Cu2O (space group Pn-3m, No. 224) / r²SCANh / computed lowest direct band-gap energy E_dir: 1.683 eV; vs observed: band gap = 2.17 eV (300 K, direct)